First-principles data

Formula, Case, Method, Remark, Result
alpha-quartz silicon dioxide, "O(i)–H(i), charge +1, C1 symmetry, local vibrational mode: the 2nd highest of 3, a bend or wag of H across its bond to O", PBEsol at r2SCAN's lattice, -, harmonic vibrational frequency 1480 cm⁻¹
clean Si(111)-2×2 with adatoms, "band of the antisymmetric Sn-H stretch of SnH3 bonded to Si (2 modes per cell) at the reacting site after the step SnH4(g) → SnH3* + H* (at an adatom and the nearest rest atom (bare Si and bare Si)), in-plane cell area of 1.5 nm²", rev-vdW-DF2, the product may have lower forms, intensity-weighted ⟨ν̃_harm⟩ 1831 cm⁻¹